Crystal  System  Theory  Remark  Result
reaction NH3* + F* → NH2* + HF* on the Rh(100) surface  -  rev-vdW-DF2  not checked against measurements  reaction energy with each species adsorbed separately 0.28 eV
Si(100)-(2×1) slab fully Cl-capped at the dimers, one Cl per dimer atom  etch step (*Ge)(*Si)(*SiCl)SiCl + Cl(g) → (*Si)(*SiCl)SiCl2 + *Ge• (Cl• breaking the Si-Ge back bond, from the Si side; Ge in place of one of the site's Si neighbours), 1.18 nm^2 surface supercell  r²SCAN+rVV10  its electronic state is in doubt; other bonds change too; the etchant has already bound at the start; the saddle may be that of another motion; without the halogen atom's spin-orbit coupling  ZPE correction to the transition-state energy (vs. separated reactants) 0.01 eV